Pd₂PtSn (P4/mmm), -4.5% (001) biaxial strain; HSE06 hybrid DFT (remark: without LO-TO splitting); ω_max(Γ): 238 cm^-1
CdHgC4N4S4 (I-4); r2SCAN meta-GGA; static k value: 7